Simulation summary

RPBE on r2SCAN geometries gives bismuth in place of an ruthenium atom in amorphous Ru50Zr50 (mean over sites) (remark: not checked against measurements; a learned potential made the glass; sites were chosen for an easy hop of the host's atom) a defect-pair binding energy with a neighbouring V_Ru (positive: attractive, negative: repulsive) of 0.35 eV.